At the DFT-PBEsol level, CaBO₃ [P1] (remark: doubtful) shows a harmonic mean of the directional hole effective masses of 2.769 mₑ.
At the vdW-DF2 level, Ca₂VI₆ [P-31m] (remark: doubtful) shows a harmonic mean of the directional hole effective masses of 6.269 mₑ.
According to DFT-PBEsol, Sc2PbTiO6 [R3] has a harmonic mean of the directional hole effective masses of 6.066 mₑ, a Voigt–Reuss–Hill shear modulus of 61.10 GPa, an aggregate Young's modulus Y (VRH) of 162.4 GPa, an elastic constant C11 of 269.8 GPa and an elastic constant C12 of 136.7 GPa.
According to DFT-HSE06, NaSnGaF6 [P3] (remark: doubtful) has a harmonic mean of the directional hole effective masses of 5.022 mₑ.
At the mBJ level, Ag₂HgGeS₂Se₂ [Fmm2] (remark: doubtful) shows a harmonic mean of the directional hole effective masses of 0.906 mₑ.
According to mBJ, Cs2AgIrCl6 [P-3m1] has a harmonic mean of the directional hole effective masses of 3.078 mₑ.
At the rev-vdW-DF2+U level, Cs2Na2MgZnO4 [C2] (remark: doubtful) shows a harmonic mean of the directional hole effective masses of 2.724 mₑ.
At the DFT-r2SCAN level, CsRbSeF₆ [P3m1] (remark: doubtful) shows a harmonic mean of the directional hole effective masses of 4.410 mₑ.
According to DFT-r2SCAN, CsRbCaF4 [I4mm] (remark: doubtful) has a harmonic mean of the directional hole effective masses of 3.153 mₑ.
At the rSCAN level, GaAlS2Se [Cm] shows a harmonic mean of the directional hole effective masses of 1.049 mₑ.
At the TASK level, Sn₂GeSi [P-4m2] shows a harmonic mean of the directional hole effective masses of 0.072 mₑ.
At the DFT-r2SCAN level, AlBPSb [P3m1] shows a harmonic mean of the directional hole effective masses of 0.265 mₑ.
At the DFT-PBEsol level, GaNbO₄ [Cmcm] shows a harmonic mean of the directional hole effective masses of 1.342 mₑ, a Voigt–Reuss–Hill shear modulus of 44.00 GPa, an aggregate Young's modulus Y (VRH) of 113.1 GPa, a Poisson's ratio (Voigt–Reuss–Hill average) of 0.286 and a longitudinal sound velocity vl (polycrystalline) of 5.413 km/s.
According to DFT-r2SCAN, Ba3In2As4 [C2/c] has a harmonic mean of the directional hole effective masses of 0.335 mₑ and a highest phonon frequency at q = 0 for the cell used in the calculation of 207.0 cm^-1.
According to optB88-vdW, AsP₅ [Cm] has a harmonic mean of the directional hole effective masses of 0.462 mₑ.
According to r²SCAN+rVV10+SOC, CdGe₂Cl₆ [C2/m] (remark: doubtful) has a harmonic mean of the directional hole effective masses of 1.577 mₑ.
At the MS1 level, NaGeAs [R3m] shows a harmonic mean of the directional hole effective masses of 0.427 mₑ.
According to DFT-r2SCAN, Al2In2AsSb3 [C2] has a harmonic mean of the directional hole effective masses of 0.134 mₑ, a highest phonon frequency at q = 0 for the cell used in the calculation of 327.0 cm^-1 and an enthalpy of mixing ΔH_mix from the I-42m end members In₄AsSb₃ and Al₄AsSb₃ of 0.705 meV per atom.
According to rVV10, InBi₂AsTa₄O₁₆ [P1] (remark: doubtful) has a harmonic mean of the directional hole effective masses of 3.764 mₑ.
According to DFT-r2SCAN, Fr₂Cs₆Te₃Se [Fmm2] (remark: doubtful) has a harmonic mean of the directional hole effective masses of 2.007 mₑ.
At the WC level, TiSiC2 [P3m1] shows a harmonic mean of the directional hole effective masses of 0.338 mₑ.
According to DFT-r2SCAN, TiRhBi [F-43m] has a harmonic mean of the directional hole effective masses of 0.575 mₑ, a Voigt–Reuss–Hill shear modulus of 45.82 GPa, an aggregate Young's modulus Y (VRH) of 123.7 GPa, an elastic constant C11 of 201.0 GPa and an elastic constant C12 of 106.1 GPa.
According to HLE17, Rb₂CuAgZn₂Se₄ [C2/m] (remark: doubtful) has a harmonic mean of the directional hole effective masses of 1.212 mₑ.
At the rVV10 level, HfZr₂S₄Se₂ [Cm] shows a harmonic mean of the directional hole effective masses of 0.624 mₑ, a Voigt–Reuss–Hill shear modulus of 23.53 GPa, an aggregate Young's modulus Y (VRH) of 58.34 GPa, a highest phonon frequency at q = 0 for the cell used in the calculation of 298.7 cm^-1, an enthalpy of mixing ΔH_mix from the P31m end members Hf₃S₄Se₂ and Zr₃S₄Se₂ of 0.301 meV per atom and a Poisson's ratio (Voigt–Reuss–Hill average) of 0.239.